First-principles data

Compound  Case  Theory  Remark  ¹⁴N quadrupole coupling constant e²qQ/h [MHz]
GaN (gallium nitride)  defect pair of a Zn dopant on a Ga site and a Zn dopant on a Ga site, charge 0, spin 1, about Cs symmetry, nucleus: N with 3 Ga at 1.92 to 1.94 Å and 1 Zn at 2.02 Å, 3.21 Å from the atom with the most spin, mean of 2 alike  r2SCAN on HSE06 geometries  probably depends on the cell's size; the sign means little, as η is near 1  0.30